Simulation summary

Al2 Te5 (#36), biaxial ε∥ = +2%, (001) plane; HSE06+D3; calculated smallest direct gap: 1.747 eV; energy relative to the unstrained cell: 3.725 meV/atom; mean in-plane stress, positive in tension: 0.899 GPa
As1 Ba1 Na1 (#194); sX-LDA (remark: doubtful: the gap is so narrow that the bands may be crossed or inverted); calculated smallest direct gap: 0.059 eV
Ba2 Bi1 La1 O6 (#225); DFT (PBEsol); bulk modulus: 117 GPa
BaHOAt (C2/m); r²SCAN+D3(BJ); mean electronic relative permittivity: 3.421; long-wavelength refractive index (mean over directions): 1.850
Ge2 La1 Mg1 Ru2 (#99); DFT (PBEsol) (remark: without LO-TO splitting); highest zone-center phonon frequency: 275 cm⁻¹
LiRh (P-6m2); DFT (PBEsol) (remark: doubtful); mean Fermi velocity: 3.476 10⁵ m/s; Drude plasma energy (along c): 0.604 eV; resistivity times mean free path, ρλ (along c): 798.8 10⁻¹⁶ Ω m²
F6 Ni1 Pd1 (#148); DFT (PBEsol); formation energy: -1.46 eV per atom
elpasolite Cs2NaLuBr6 (Fm-3m); HSE06 hybrid DFT; calculated band gap: 5.56 eV